DFT results

r²SCAN+rVV10 on rev-vdW-DF2 geometries predicts that an ordered monolayer of the carboxylic acid C11H5F17O2 (R-COOH → RCOO* + ½ H2, R = 1H,1H,2H,2H-perfluorodecyl) on clean copper (111) surface (remark: this kind of calculation missed its lab check) has a SAM packing density with the lowest energy per adsorbate (2.6 vs 3.04 vs 3.64) of 3.64 molecules/nm². optB88-vdW on rev-vdW-DF2 geometries gives an ordered monolayer of the amine C18H39N (R-NH2 → RNH2*, R = octadecyl) on clean anatase TiO2(101) surface (remark: this kind of calculation missed its lab check) a SAM packing density with the lowest energy per adsorbate (2.58 vs 3.45 vs 5.17) of 2.58 molecules/nm². optB88-vdW on rev-vdW-DF2 geometries predicts that an ordered monolayer of the sulfonic acid C6H6O3S (R-SO3H → RSO3* + H*, R = phenyl, H* on a surface anion) on clean monoclinic HfO2(-111) (remark: this kind of calculation missed its lab check) has a surface coverage giving the lowest energy per molecule, out of 2.29 and 4.58 of 2.29 molecules/nm². rev-vdW-DF2 predicts that an ordered monolayer of the thiol C2H6S (R-SH → RS* + ½ H2, R = ethyl) on clean cobalt (0001) surface (remark: this kind of calculation missed its lab check) has a SAM packing density with the lowest energy per adsorbate (3.81 vs 4.76 vs 5.44) of 3.81 molecules/nm². optB88-vdW on rev-vdW-DF2 geometries gives an ordered monolayer of the thiol C6H5F9S (R-SH → RS* + H*, R = 1H,1H,2H,2H-perfluorohexyl, H* on a surface anion) on bare monoclinic WO3(001) (remark: this kind of calculation missed its lab check; at one density or more, protons moved, so the layer isn't quite the equation's product) a surface coverage giving the lowest energy per molecule, out of 1.84 and 3.69 of 3.69 molecules/nm². BEEF-vdW on rev-vdW-DF2 geometries predicts that an ordered monolayer of the carboxylic acid C12H24O2 (R-COOH → RCOO* + ½ H2, R = undecyl) on clean tungsten (110) surface (remark: this kind of calculation missed its lab check; at one density or more, a carboxylate has bent over, and binds through its carbon too) has a SAM packing density with the lowest energy per adsorbate (3.54 vs 4.04 vs 4.72) of 4.72 molecules/nm². rev-vdW-DF2 gives an ordered monolayer of the thiol C11H25NS (R-SH → RS* + ½ H2, R = 11-aminoundecyl) on clean ruthenium (0001) surface (remark: this kind of calculation missed its lab check) a SAM packing density with the lowest energy per adsorbate (3.97 vs 4.54 vs 5.29) of 3.97 molecules/nm². rev-vdW-DF2 predicts that an ordered monolayer of the alkyne C6H10 (R-C≡CH → RCC* + ½ H2, R = butyl) on clean (100) facet of TiN (remark: this kind of calculation missed its lab check) has a SAM packing density with the lowest energy per adsorbate (3.2 vs 3.74 vs 4.48) of 3.20 molecules/nm².